Computed values

PBEsol gives chalcopyrite cadmium tin arsenide (space group I-42d) (+1.5% biaxial strain in the (110) plane, other dimensions held) a strain energy E_s of 4.537 meV per atom and a mean in-plane stress σ_∥ (positive = tensile) of 1.797 GPa.